{"formula": "ordered Hf2.5Zr2.5Pt3", "sg": "Amm2, no. 38", "case": "+0.5% biaxial strain in the (001) plane", "xc": "DFT (PBEsol)", "calculated bandgap [eV]": 0.00}
{"formula": "CoPd", "sg": "Fd-3m, no. 227", "xc": "DFT (PBE)", "ρ_calc [g/cm³]": 10.28, "mean nearest-neighbor separation [angstrom]": 2.663, "a-axis length [angstrom]": 7.533}
{"formula": "Al6Te7", "sg": "P2_1/m, no. 11", "xc": "DFT (r2SCAN)", "electronic density of states near the Fermi level (within about 0.4 eV) [states/eV per atom]": 0.164}
{"formula": "Ag2GaInS4", "sg": "I-4, no. 82", "case": "at 4 GPa", "xc": "DFT (PBE)", "volume change [%]": -5.935}
{"formula": "In4Ni2Tb5", "sg": "Pbam, no. 55", "xc": "DFT (PBE)", "ΔEf [eV per atom]": -0.53}
{"formula": "AlK8LiP4", "sg": "C2/m, no. 12", "xc": "DFT (PBE)", "shortest bond length from P to its first coordination sphere [angstrom]": 2.200, "longest P–X distance (X = first-shell neighbor) [angstrom]": 2.345}
{"formula": "GeIrLa", "sg": "I4_1md, no. 109", "xc": "r2SCAN+SOC", "ΔEf [eV per atom]": -0.93}
{"formula": "ordered W0.75Mo0.25O3", "sg": "I4mm, no. 107", "case": "at 12 GPa", "xc": "DFT (PBEsol)", "V/N [Å3/atom]": 13.1}